Simulation summary

Sn2HfSiO8 (space group Immm) was studied in r²SCAN, where its calculated direct gap Eg,dir equals 2.856 eV.

HfSc2MgO6 (space group R-3) was studied in PBEsol (remark: without LO-TO splitting), where its ω_max(Γ) equals 659 cm-1.